{"compound": "amorphous indium gallium zinc oxide with an atomic ratio of In:Ga:Zn = 3:2:1", "system": "In atom (bonded to 6 O; 3.59 Å from the defect) at an O vacancy (charge 0; the missing O was bonded to 1 In, 2 Ga and 1 Zn; nearest metals Ga at 1.8 Å, In at 1.8 Å, Zn at 2.5 Å, Ga at 2.5 Å and Ga at 3.5 Å)", "method": "r²SCAN", "remark": "not checked against measurements; a learned potential made the glass; with the core hole its sign may differ", "initial-state ΔBE(In 1s) vs. the In mean in the defect-free film [eV]": 0.32, "defect-induced initial-state shift in the In 1s binding energy of the same atom [eV]": 0.14}
{"compound": "amorphous InZnO_x (In/Zn = 5/1)", "system": "In atom (bonded to 5 O; to 6 O without the defect; 2.07 Å from the defect) at an O vacancy (charge 0; the missing O was bonded to 3 In; nearest metals In at 1.7 Å, In at 1.8 Å, In at 2.1 Å, In at 3.5 Å and In at 3.8 Å)", "method": "r²SCAN", "remark": "not checked against measurements; a learned potential made the glass; it may ionize in a larger cell; with the core hole its sign may differ", "initial-state ΔBE(In 1s) vs. the In mean in the defect-free film [eV]": 0.44, "defect-induced initial-state shift in the In 1s binding energy of the same atom [eV]": 0.57}
{"compound": "amorphous InZnO_x (In/Zn = 2/1)", "system": "In atom (bonded to 5 O; to 6 O without the defect; 2.69 Å from the defect) at an O vacancy (charge +2; the missing O was bonded to 4 In; nearest metals In at 2.4 Å, In at 2.5 Å, In at 2.5 Å, In at 2.7 Å and Zn at 3.5 Å)", "method": "r²SCAN", "remark": "not checked against measurements; a learned potential made the glass; without the cell's charged background, about 0.2 eV higher per unit of positive charge; with the core hole its sign may differ", "initial-state ΔBE(In 1s) vs. the In mean in the defect-free film [eV]": 0.09, "defect-induced initial-state shift in the In 1s binding energy of the same atom [eV]": -0.18}
{"compound": "a-In2O3", "system": "In atom (bonded to 4 O; 3.12 Å from the defect) at interstitial H (charge -1; as H on metal; nearest metals In at 1.9 Å, In at 2.8 Å, In at 2.8 Å, In at 3.1 Å and In at 3.5 Å)", "method": "r²SCAN", "remark": "not checked against measurements; a learned potential made the glass; usually not the lowest form at this charge; without the cell's charged background, about 0.2 eV higher per unit of positive charge; with the core hole its sign may differ", "initial-state ΔBE(In 1s) vs. the In mean in the defect-free film [eV]": 0.47, "defect-induced initial-state shift in the In 1s binding energy of the same atom [eV]": -0.02}
{"compound": "amorphous InZnO_x (In/Zn = 1/2)", "system": "In atom (bonded to 5 O; 3.19 Å from the defect) at interstitial H (charge -1; as H on metal; nearest metals In at 1.9 Å, Zn at 2.0 Å, In at 2.2 Å, In at 3.2 Å and In at 3.2 Å)", "method": "r²SCAN", "remark": "not checked against measurements; a learned potential made the glass; usually not the lowest form at this charge; without the cell's charged background, about 0.2 eV higher per unit of positive charge; with the core hole its sign may differ", "initial-state ΔBE(In 1s) vs. the In mean in the defect-free film [eV]": -0.07, "defect-induced initial-state shift in the In 1s binding energy of the same atom [eV]": 0.00}
{"compound": "amorphous indium gallium zinc oxide with an atomic ratio of In:Ga:Zn = 5:1:3", "system": "In atom (bonded to 5 O; to 6 O without the defect; 3.86 Å from the defect) at an O vacancy (charge +2; the missing O was bonded to 2 In and 2 Zn; nearest metals In at 2.1 Å, Zn at 2.4 Å, In at 2.6 Å, Zn at 2.8 Å and Zn at 2.8 Å)", "method": "r²SCAN", "remark": "not checked against measurements; a learned potential made the glass; includes a lasting rearrangement of the glass; without the cell's charged background, about 0.2 eV higher per unit of positive charge; with the core hole its sign may differ", "initial-state ΔBE(In 1s) vs. the In mean in the defect-free film [eV]": 0.05, "defect-induced initial-state shift in the In 1s binding energy of the same atom [eV]": 0.06}
{"compound": "amorphous In-Zn oxide (In:Zn = 1:1)", "system": "In atom (bonded to 4 O; to 5 O without the defect; 1.94 Å from the defect) at an O vacancy (charge +2; the missing O was bonded to 1 In and 3 Zn; nearest metals In at 1.9 Å, Zn at 2.2 Å, Zn at 2.6 Å, Zn at 3.0 Å and Zn at 3.3 Å)", "method": "r²SCAN", "remark": "not checked against measurements; a learned potential made the glass; includes a lasting rearrangement of the glass; without the cell's charged background, about 0.2 eV higher per unit of positive charge; with the core hole its sign may differ", "initial-state ΔBE(In 1s) vs. the In mean in the defect-free film [eV]": 0.61, "defect-induced initial-state shift in the In 1s binding energy of the same atom [eV]": 0.65}
{"compound": "amorphous InGaZnO4 cooled from the melt at 3 K/ps", "system": "In atom (bonded to 6 O; to 5 O without the defect; 2.72 Å from the defect) at interstitial H (charge -1; as a hydroxyl; nearest metals Zn at 2.5 Å, In at 2.6 Å, In at 2.7 Å, In at 2.7 Å and In at 2.7 Å)", "method": "r²SCAN", "remark": "not checked against measurements; a learned potential made the glass; metals trap two of the electrons, and in HSE06 such forms are almost never as stable as charge +1; includes a lasting rearrangement of the glass; without the cell's charged background, about 0.2 eV higher per unit of positive charge; with the core hole its sign may differ", "initial-state ΔBE(In 1s) vs. the In mean in the defect-free film [eV]": -0.14, "defect-induced initial-state shift in the In 1s binding energy of the same atom [eV]": 0.13}
{"compound": "amorphous indium gallium zinc oxide with an atomic ratio of In:Ga:Zn = 3:1:2", "system": "In atom (with a share of the trapped electrons; neighbours O at 2.23, 2.34, 2.36 and 2.60 Å; nearest metal In at 3.09 Å; 1.5 Å from the defect) at an O vacancy with one H 4.4 Å away (charge -1; as H on metal; the missing O was bonded to 3 In; the metals nearest to the vacant site are In at 1.5 Å, In at 2.2 Å, Ga at 2.5 Å, In at 2.7 Å and In at 3.5 Å)", "method": "r²SCAN", "remark": "not checked against measurements; a learned potential made the glass; it may ionize in a larger cell; metals trap two of the electrons, and in HSE06 such forms are almost never as stable as charge +1; includes a lasting rearrangement of the glass; without the cell's charged background, about 0.2 eV higher per unit of positive charge; with the core hole its sign may differ", "initial-state ΔBE(In 1s) vs. the In mean in the defect-free film [eV]": 0.53, "defect-induced initial-state shift in the In 1s binding energy of the same atom [eV]": 0.61}
{"compound": "amorphous In-Ga oxide (In:Ga = 2:1)", "system": "In atom (with a share of the trapped electrons; neighbours O at 2.10, 2.13, 2.17 and 2.24 Å; nearest metal In at 2.99 Å; 2.02 Å from the defect) at an O vacancy (charge 0; the missing O was bonded to 3 In; nearest metals In at 1.7 Å, In at 2.0 Å, In at 2.2 Å, In at 3.2 Å and In at 3.3 Å)", "method": "r²SCAN", "remark": "not checked against measurements; a learned potential made the glass; with the core hole its sign may differ", "initial-state ΔBE(In 1s) vs. the In mean in the defect-free film [eV]": 0.60, "defect-induced initial-state shift in the In 1s binding energy of the same atom [eV]": 0.45}
{"compound": "amorphous In-Ga-Zn oxide (In:Ga:Zn = 2:3:1)", "system": "In atom (bonded to 6 O; 3.80 Å from the defect) at an O vacancy with one H 5.5 Å away (charge +1; as H on metal; the missing O was bonded to 1 In and 2 Ga; the metals nearest to the vacant site are Ga at 1.8 Å, Ga at 2.1 Å, In at 2.3 Å, Ga at 2.8 Å and Ga at 3.3 Å)", "method": "r²SCAN", "remark": "not checked against measurements; a learned potential made the glass; without the cell's charged background, about 0.2 eV higher per unit of positive charge; with the core hole its sign may differ", "initial-state ΔBE(In 1s) vs. the In mean in the defect-free film [eV]": 0.03, "defect-induced initial-state shift in the In 1s binding energy of the same atom [eV]": 0.01}
{"compound": "amorphous indium gallium zinc oxide with an atomic ratio of In:Ga:Zn = 3:1:1", "system": "In atom (bonded to 6 O; 3.80 Å from the defect) at interstitial H (charge -1; as H on metal; nearest metals Zn at 1.6 Å, In at 2.3 Å, In at 2.6 Å, Zn at 3.7 Å and Ga at 3.7 Å)", "method": "r²SCAN", "remark": "not checked against measurements; a learned potential made the glass; usually not the lowest form at this charge; includes a lasting rearrangement of the glass; without the cell's charged background, about 0.2 eV higher per unit of positive charge; with the core hole its sign may differ", "initial-state ΔBE(In 1s) vs. the In mean in the defect-free film [eV]": 0.12, "defect-induced initial-state shift in the In 1s binding energy of the same atom [eV]": 0.07}